First-principles data

compound	case	functional	remark	core-level Al 2p3/2 binding-energy shift (relative to the substrate's own line) [eV]	initial-state part of the Al 2p3/2 shift (relative to the substrate's own line) [eV]	final-state (screening) part of the Al 2p3/2 shift (relative to the substrate's own line) [eV]
clean (0001)-oriented α-Al2O3 surface	surface Al atom (bonded to 3 O, and to O of the adsorbate; 0.5 Å above the adsorbate-free surface's top heavy atom) beside reacted acetylacetone (enol) (split into C5H7O2 (on Al) and H (on O)), coverage = 0.73/nm2	r2SCAN ΔSCF on r2SCAN+rVV10 geometries	other products may be lower	0.49	0.11	0.38